First-principles data

When a Ga atom (bonded to 5 O; 3.95 Å from the defect) at interstitial H (charge -1; as H on metal; nearest metals Zn at 1.6 Å, Ga at 1.8 Å, Ga at 2.6 Å, Ga at 3.2 Å and In at 3.2 Å) in a-In–Ga–Zn–O with cation ratio In:Ga:Zn = 1:2:1 is calculated with LAK on r2SCAN geometries (remark: such values missed their lab check; a learned potential made the glass; usually not the lowest form at this charge; includes a lasting rearrangement of the glass), the ⁷¹Ga C_Q is -18.1 MHz. When an O atom (bonded to 1 In, 1 Ga and 1 Zn; 3.87 Å from the defect) at interstitial H (charge -1; as a hydroxyl; nearest metals Zn at 2.3 Å, Zn at 2.4 Å, In at 3.0 Å, Ga at 3.0 Å and In at 3.0 Å) in amorphous InGaZnO₄ cooled from the melt at 270 K/ps is calculated with LAK on r2SCAN geometries (remark: such values missed their lab check; a learned potential made the glass; metals trap two of the electrons, and in HSE06 such forms are almost never as stable as charge +1), the ¹⁷O C_Q is 3.65 MHz. We ran rev-vdW-DF2 on an ordered monolayer of the alkyne C8H6 (R-C≡CH → RCC* + ½ H2, R = phenyl) on bare Co(0001) (4.76 molecules per nm², 2 per cell) (remark: not checked against measurements) and found that its reaction energy per molecule relative to the uncoated surface and gas-phase molecules (negative = favorable) is -2.38 eV, its reaction energy per unit area relative to the uncoated surface and gas-phase molecules (negative = favorable) is -11.3 eV/nm² and its substrate workfunction (WF) before SAM deposition is 5.23 eV. We ran rev-vdW-DF2 on an ordered monolayer of the thiol C8H18S (R-SH → RS* + H*, R = octyl, H* on a surface anion) on bare GeO₂(110) in the rutile structure (areal density 2.8 nm⁻², 1-molecule supercell) (remark: this kind of calculation missed its lab check; sensitive to the slab's thickness; such tilts were far too large) and found that its tilt angle of the tails relative to the surface normal is 58 °. We ran LC-ωPBE + transition-state theory with a kT/h prefactor on a Ge dangling bond with two Ge and one Si back-bond near the SiO₂/Si₀.₂₅Ge₀.₇₅(001) interface, the Si₀.₂₅Ge₀.₇₅ relaxed (0.5 Å into the Si0.25Ge0.75 from interface 2, total charge 0, reaction: Ge• + NH3 → Ge-NH2 + H) (remark: one path at one site in one model; the bonds that change differ from those named; the released atom ends up bonded, not free; an end point may not be fully relaxed; the reactants have a lower arrangement; not checked against measurements) and found that its lg(k_f/s⁻¹), ZPE-corrected, at 125 °C is 5.3 and its lg(k_f/s⁻¹), ZPE-corrected, at 400 °C is 8.6. We ran r2SCAN on HSE06 geometries on the Ir interstitial (Irᵢ) in corundum (Al₂O₃) (charge 0, spin 1/2, about C1 symmetry, nucleus: O with 3 Al at 1.84 to 1.88 Å and 1 Ir at 2.01 Å, 2.01 Å from the atom with the most spin) (remark: this charge is never the stable one; in a test radical the isotropic part was over 25% off the all-electron value) and found that its isotropic ¹⁷O hyperfine constant A_iso is -30.6 MHz and its ¹⁷O dipolar hyperfine coupling T (A∥ = a_iso + 2T) is -12.0 MHz. We ran r2SCAN+rVV10//rev-vdW-DF2 on Mo(C₆H₆)₂* dissociation into Mo(C₆H₆)* and C₆H₆* on Mo(110) with 9.1 preadsorbed NH per nm² (supercell area of 1.75 nm²) (remark: the same calculation in rev-vdW-DF2 missed its lab check on clean surfaces' barriers; the layer has a lower arrangement that the search missed; the barrier may be too high, as the path starts above the reactants' lowest state; the saddle has no imaginary mode on a rigid slab; any barrier to entering the layer is left out; DFT didn't follow the whole path) and found that its energy of the activated complex relative to the reactant in the gas phase is -0.47 eV. When wet-chemical Si-H bond oxidation by aqueous H₂SO₅ in a SiH(GeH₃)₂-H cluster representing SiGe (3 extra waters included explicitly, relative to the preassociated etchant at 1 M, single-step oxidation path) is calculated with ωB97M-V/SMD//B3LYP-D4 (remark: this method missed its lab check), the Gibbs free energy of the reactant complex relative to the separated reactants at 25 °C is 31.9 kJ mol⁻¹ and the Gibbs free energy of the product complex relative to the separated reactants at 25 °C is -396.5 kJ mol⁻¹. When H₃O⁺-mediated Si–O bond hydrolysis in SiH₂(GeH₃)–OH (SiGe cluster model) in aqueous solution (associative pathway, 3 additional explicit waters, etchant concentration 1 mol/L) is calculated with DLPNO-CCSD(T)/CBS//B3LYP-D4 plus ωB97M-V/SMD solvation (remark: this method missed its lab check; probably too high, as the hydronium must stay beside the bond), the effective activation Gibbs energy at 25 °C (maximum rise above the lowest preceding minimum, reactants included) is 52.6 kJ mol⁻¹ and the log₁₀(k_TST/s⁻¹) per bond (25 °C, [etchant] = 1 M) is 3.6. We ran transition-state theory on RPBE with r2SCAN+rVV10's prefactor on the isolated Sb adatom on Zn(0001) at an A step (square microfacet) (remark: the same calculation in r2SCAN+rVV10 missed its lab check on barriers) and found that its single-path rate of terrace migration by hopping at 25 °C is 1.2e+10 s⁻¹ and its single-path rate of terrace migration by hopping at 100 °C is 3.3e+10 s⁻¹. We ran LC-ωPBE-D3(BJ)/SMD//B3LYP-D4 on the aqueous cleavage of the B-O bond of B(OH)F-OSi(OH)3 (a cluster model of borosilicate glass) by F⁻ with NH4⁺ (associative reaction path, 1 M etchant as a preformed complex, 3 added explicit waters) (remark: this method missed its lab check; no saddle was found, so a constrained structure stands in for it) and found that its ΔG‡ for B-O bond cleavage via TS3 measured from the separated reactants at 25 °C is 56.8 kJ mol⁻¹. When a 3-atom Sb cluster on α-cristobalite SiO2(101) with 2.4 OSiMe3 and 2.4 OH per nm² (lowest flat-lying form) is calculated with r2SCAN+rVV10 (remark: the flat form isn't level), the shortest Sb-Sb distance in the cluster is 2.70 Å, the nearest-neighbour distance to surface H is 3.18 Å, the cluster net charge from Bader analysis is 0.06 e, the m_s of the cluster (Hirshfeld, net) is 0.9 μB and the binding energy of the cluster to the surface, relative to the free cluster in the same frozen geometry (positive if bound) is 0.37 eV.